rev-vdW-DF2 gives Al(C2H5) adsorbed on θ-CuAl2(001) with Al termination a net atoms-in-molecules (AIM) charge of the adsorbate of 0.35 e, a ΔΦ (after minus before adsorption) at one adsorbate per 1.46 nm² of 0.01 eV and a harmonic ν_max of the adsorbate of 2983 1/cm.